- amorphous In-Ga-Zn-O (In:Ga:Zn = 3:2:1), Zn atom (bonded to 5 O; 3.65 Å from the defect) at an O vacancy holding one H (charge +1; as H on metal; the missing O was bonded to 3 In and 1 Ga; nearest metals Ga at 2.1 Å, In at 2.2 Å, In at 2.3 Å, In at 2.6 Å and Zn at 3.6 Å): HSE06 on r2SCAN geometries (remark: such values missed their lab check; a learned potential made the glass) quadrupole coupling C_Q of ⁶⁷Zn 24.7 MHz